DFT results

When Rb₃VO₄ (Cmc2₁) (NM calculation) is calculated with GGA-PBE, the calculated E_g is 3.73 eV.

When YScCo₂Ge₄ (Pmma) is calculated with r²SCAN, the calculated E_g is 0.00 eV.

We ran HSEsol on SbI₃Cl₆ (Pmmn) and found that its calculated E_g is 2.22 eV.

We ran HSEsol on Ca₂PdN₂ (Immm) and found that its calculated E_g is 1.73 eV.

We ran HSEsol on Sr2CdP2 (Cmc21) and found that its calculated E_g is 1.61 eV.

We ran DD-r2SCANH on Li₂Ti₂O₅ (P2/m) and found that its calculated E_g is 5.04 eV.

When antifluorite K₂PtCl₆ is calculated with HSEsol, the calculated E_g is 3.23 eV.

When Ba₄CaCdBi₄ (I222) is calculated with HSE06, the calculated E_g is 1.05 eV.